First-principles data

3C-SiC (F-43m), Cr on Si's site, neutral, 2 unpaired electrons by PBEsol (partly with r2SCAN force constants) + T-matrix (remark: not checked against measurements; leaves out scattering by the defect's spin or reorientation; from a small supercell, whose images affect the defect strongly) => resonant phonon-scattering frequency 6.3 THz